Calculated properties

[HSE] As at the Ga site near the cation-terminated In0.5Ga0.5As(001) interface with Al2O3 on top, 0.6 Å into the In0.5Ga0.5As from interface 1, the upper cation-terminated (001) face of In0.5Ga0.5As against Al2O3 (remark: one site in one model; a metastable level; this method missed its lab check): (+2/+1) charge transition level above the VBM of In0.5Ga0.5As = 0.51 eV, (+1/0) charge transition level above the VBM of In0.5Ga0.5As = 0.27 eV
[CCSD(T)//ωB97X-D3(BJ)] gaseous GeF4(PH3), name: tetrafluoro(phosphine)germanium (remark: not checked against measurements): vertical IP = 11.71 eV, adiabatic IE to a weakly bound cationic complex of fragments = 9.56 eV, adiabatic EA with the anion optimized to a complex of weakly interacting fragments = 1.41 eV, negative-ion vertical detachment energy (ion made up of loosely held fragments) = 3.84 eV
[r2SCAN on HSE06 geometries] wurtzite GaN, Cd substitutional on Ga next to a Zn substitutional on Ga (Cd_Ga–Zn_Ga), charge -1, spin 1/2, about C1 symmetry, nucleus: Ga with 4 N at 1.92 to 1.96 Å, 3.54 Å from the atom with the most spin (remark: the isotropic part lacks core polarization; in a test radical the isotropic part was over 25% off the all-electron value): Fermi contact term for ⁶⁹Ga = -26.8 MHz, ⁶⁹Ga anisotropic hyperfine parameter b (A∥ = a + 2b) = 0.56 MHz
[rev-vdW-DF2] atomic hydrogen adsorbed on the scandium-terminated (010) surface of ScSi, axes c < a < b, the most weakly bound atom of an adsorbed layer of 10.3 H atoms/nm² (6 per cell), with the others left on the surface, most stable site: largest atomic displacement in the host lattice caused by all the cell's hydrogen atoms together = 0.21 Å, host deformation energy E_def (per cell, all H atoms combined) = 0.78 eV
[harmonic transition-state theory on RPBE//rev-vdW-DF2] reaction HCOOH* → CHOH* + O* on Ru(10-15) precovered with 1.2 DMPD per nm², 1.69 nm² cell, dmpd: 2,4-dimethylpentadienyl: 200 °C forward rate constant, log10(k/s⁻¹) = 4.9, 300 °C forward rate constant, log10(k/s⁻¹) = 6.3, 400 °C forward rate constant, log10(k/s⁻¹) = 7.3, log10(k_rev/s⁻¹) at 300 °C, per site at unit coverages = -0.4
[G0W0@ωB97X-D3(BJ)//ωB97X-D3(BJ)] gaseous RhCp(CO)(py), name: carbonyl(cyclopentadienyl)(pyridine)rhodium (remark: not checked against measurements): binding energy of the occupied level numbered 19 from the HOMO, degenerate sets counted once = 17.1 eV, binding energy of the occupied level numbered 20 from the HOMO, degenerate sets counted once = 17.5 eV, binding energy of the occupied level numbered 21 from the HOMO, degenerate sets counted once = 17.5 eV, binding energy of the occupied level numbered 22 from the HOMO, degenerate sets counted once = 17.6 eV, binding energy of the occupied level numbered 23 from the HOMO, degenerate sets counted once = 18.4 eV, binding energy of the occupied level numbered 24 from the HOMO, degenerate sets counted once = 21.1 eV
[r2SCAN+rVV10//rev-vdW-DF2] SiCl4 adsorbed on Ru/Si-terminated CsCl-type RuSi(110) precovered with 6.2 CO per nm², 0.97 nm² cell (remark: the same calculation in rev-vdW-DF2 missed its lab check on clean surfaces): chemisorption or physisorption energy (negative if bound) = -0.62 eV, shift in adsorption energy vs. the clean surface (positive if weaker) = -0.10 eV
[a mean-field microkinetic model on optB88-vdW//rev-vdW-DF2 (worse than guessing on published processes)] thermal ALD of Ir on Ir(211) from Ir(CH2CHCH2)(CO)3, then O3, doses: 10 Pa for 2 s then 100 Pa for 10 s, with 5 s purges (remark: this model missed its lab check; every site acts as a step edge in the model; the precursor already loosens a ligand as it lands; the model has no sink for the precursor's carbon, so any that stays limits growth; crowding rests on a rough rule; saturation is unsure, as dense layers rebuild the surface; no growth of Ir, with solid IrO2 favoured; that may be false, as this functional puts deposition too far uphill; a gap in growth may be false, as a full layer can jam in the model): net Ir deposition per ALD cycle at 100 °C = 0.00 atoms/nm²